DFT results

| Crystal | Symmetry | System | Method | Remark | A(¹¹⁵In) principal value (smallest in magnitude) [MHz] | Principal ¹¹⁵In hyperfine coupling constant of intermediate magnitude [MHz] | Largest-magnitude principal value of the ¹¹⁵In hyperfine tensor [MHz] |
|---|---|---|---|---|---|---|---|
| bixbyite In2O3 | Ia-3 | Ir_In, charge +1, spin 1/2, on the In site with 6 O at a mean 2.18 Å, about Ci symmetry, nucleus: In with 6 O at 2.13 to 2.24 Å, 3.35 Å from the atom with the most spin, mean of 2 alike | HSE | the isotropic part lacks core polarization | -15.2 | -16.1 | -16.2 |